compound & method & remark & refractive index (633 nm) \\
\hline
amorphous Sn37Zn37In26 oxide & r²SCAN with HSE06's shift & a learned potential made the glass & 2.085 \\
amorphous Zn66Ga28In6 oxide & r²SCAN with HSE06's shift & a learned potential made the glass & 2.006 \\
amorphous In80Sn15Zn5 oxide & r²SCAN with HSE06's shift & a learned potential made the glass & 2.155 \\
a-B–C–H (48 at.% B, 37 at.% C and 15 at.% H, density 2.249 g/cm³) & r²SCAN with HSE06's shift & a learned potential made the glass; this method failed a lab check: refractive index & 2.826 \\
amorphous In50Zn32Sn11Ge7 oxide & r²SCAN with HSE06's shift & a learned potential made the glass & 2.079 \\
amorphous In54Sn29Zr17 oxide & r²SCAN with HSE06's shift & a learned potential made the glass & 2.092 \\
a-Si–C–H (46 at.% Si, 47 at.% C and 7 at.% H, density 2.418 g/cm³) & r²SCAN with HSE06's shift & a learned potential made the glass; this method failed a lab check: refractive index & 2.692 \\
a-In$_{0.38}$Zn$_{0.36}$Sn$_{0.26}$O$_{1.45}$ & r²SCAN with HSE06's shift & a learned potential made the glass & 2.122 \\
a-Si$_{0.83}$N$_{0.17}$ (density 2.543 g/cm³) & r²SCAN with HSE06's shift & a learned potential made the glass; this method failed a lab check: refractive index & 3.821 \\
amorphous Si62Al23B9La6 oxide & r²SCAN with HSE06's shift & a learned potential made the glass & 1.542 \\
a-Si$_{0.87}$C$_{0.13}$ (density 2.475 g/cm³) & r²SCAN with HSE06's shift & a learned potential made the glass; this method failed a lab check: refractive index & 4.090 \\
a-Al$_{0.86}$La$_{0.14}$O$_{1.5}$ & r²SCAN with HSE06's shift & a learned potential made the glass & 1.736 \\
a-Si–H (74 at.% Si and 26 at.% H, density 2.272 g/cm³) & r²SCAN with HSE06's shift & a learned potential made the glass; this method failed a lab check: refractive index & 3.907 \\
a-Sn$_{0.68}$Ge$_{0.19}$In$_{0.13}$O$_{1.935}$ & r²SCAN with HSE06's shift & a learned potential made the glass & 2.035 \\
a-Zn$_{0.67}$Sn$_{0.33}$O$_{1.33}$ & r²SCAN with HSE06's shift & a learned potential made the glass & 2.073 \\
a-Zn$_{0.44}$Sn$_{0.37}$In$_{0.19}$O$_{1.465}$ & r²SCAN with HSE06's shift & a learned potential made the glass & 2.101 \\